Calculated properties

We ran r²SCAN+rVV10 on a N3≡Si• dangling bond near the Si3N4/GaN polar-face interfaces (5.1 Å into the amorphous Si3N4 from interface 2, the N face, (000-1), of GaN against Si3N4, total charge 0, reaction: Si-H + HF → Si-F + H2) (remark: one path at one site in one model; not checked against measurements) and found that its forward activation energy is 1.69 eV, its barrier height for the reverse reaction is 0.68 eV and its energy of the final state relative to the initial state is 1.01 eV.